Calculated properties

We ran LAK on r2SCAN geometries on InP:Se (F-43m, N_Se = 7.3×10²⁰ cm⁻³, 3.7% of P sites) (non-SOC calculation, ordered array of charge-neutral dopants, undoped r2SCAN+rVV10 cell parameters) (remark: the same calculation in HSE06 missed its lab check) and found that its computed ΔEg on doping (host-like band edges) is -0.044 eV.

We ran TASK on r2SCAN geometries on GaN (space group P6_3mc) doped with 9.2×10²⁰ cm⁻³ of Be replacing 2.08% of the Ga atoms (periodic charge-neutral doping, pristine r2SCAN lattice constants, SOC not included) (remark: the same calculation in HSE06 missed its lab check) and found that its computed ΔEg on doping (host-like band edges) is 0.007 eV.

We ran TASK on r2SCAN geometries on Si (Fd-3m) doped with 0.781 at.% substitutional Bi (3.9×10²⁰ cm⁻³) (periodic charge-neutral doping, pristine r2SCAN lattice constants, SOC not included) (remark: the same calculation in HSE06 missed its lab check) and found that its computed ΔEg on doping (host-like band edges) is -0.047 eV.

We ran HSE06 on r2SCAN geometries on Al-doped 3C-SiC (F-43m) with 6.25% of the Si sites substituted (3.0×10²¹ cm⁻³) (periodic charge-neutral doping, pristine r2SCAN lattice constants, SOC not included) (remark: this method missed its lab check) and found that its computed ΔEg on doping (host-like band edges) is -0.098 eV.